When TaHf2C2N(11-20) surface [#156] (slab thickness = 9.6 Å) is calculated with LDA (VWN) (remark: doubtful: it includes the strain energy of another functional's geometry), the surface energy σ is 3.55 J/m2.
When In11PdLa3 [#123] is calculated with PBEsol, the density of states within about 0.4 eV of the Fermi energy is 0.479 states/eV per atom.
When Ga2Zn2MgBa(11-20) surface [#164] (slab thickness = 8.8 Å) is calculated with HSE12s (remark: doubtful: it includes the strain energy of another functional's geometry), the surface energy σ is 0.70 J/m2.
When an In-for-Ga substitution (In_Ga) in Ga2Ru3Mg3B [#157] (site fraction 1/6) is calculated with PBEsol, the density of states within about 0.4 eV of the Fermi energy is 0.562 states/eV per atom.
We ran mTASK on the neutral S self-interstitial (S_i) in ordered HgS0.5Se0.25Te0.25 [#25] (32 atoms per supercell) and found that its calculated widest gap in the density of states around EF is 0.717 eV and its calculated gap between the highest occupied and lowest unoccupied levels is 0.717 eV.
We ran rev-vdW-DF2 on a Nb-for-Ta substitution (Nb_Ta) in a sheet of MoTaS2Te2 (site fraction 1/6) (remark: doubtful) and found that its vacuum work function is 5.03 eV.
When a P-for-O substitution (P_O) (site 2 of 4) in carlfriesite (CaTe3O8) (site fraction 1/16) is calculated with HSE06, the substitution energy is 3.94 eV.
When ordered HfSSe0.75Te0.25 [#156] is calculated with LDA, the density of states within about 0.4 eV of the Fermi energy is 0.168 states/eV per atom.
When a Se-for-S substitution (Se_S) (next to 2 Mo and 1 Zr) in ordered ZrW0.5Mo0.5S4 [#25] (site fraction 1/16) is calculated with r2SCAN, the density of states within about 0.4 eV of the Fermi energy is 0.500 states/eV per atom.
We ran vdW-DF-C09 on IrLaSbO(100) surface [#129] (slab thickness = 6.3 Å) and found that its density of states within about 0.2 eV of the Fermi energy is 0.522 states/eV per atom.
When a W-for-Hf substitution (W_Hf) (site 2 of 4) in ordered Hf0.875Ti0.125C [#166] (site fraction 1/21) is calculated with HSE06 (remark: doubtful: it includes the strain energy of another functional's geometry), the substitution energy is 1.94 eV.
We ran HSE12 on GaGeSb(10-11) surface [#166] (slab thickness = 14.5 Å) and found that its calculated band-gap energy is 0.00 eV.
When a neutral Au antisite on the Cu site (Au_Cu) (site 1 of 5) in Bi3Sn3Cu5Au [#156] (36 atoms per supercell, pure elements as reference) is calculated with PBEsol, the defect formation energy is -0.29 eV.
Experimentally, bulk SnAg2Se3 (phase not stated) has a band gap of 0.81 eV (293 K, photoelectric measurements). We ran MS0 on SnAg2Se3(010) surface [#43] (slab thickness = 19.2 Å) and found that its calculated band-gap energy is 0.45 eV.
When Ti8Ge4AlSnPb2 [#12] is calculated with LDA+SOC, the density of states within about 0.4 eV of the Fermi energy is 0.657 states/eV per atom.
We ran PBEsol on an Al-for-As substitution (Al_As) in CuPd5As [#123] (site fraction 1/4) and found that its substitution energy is -0.32 eV.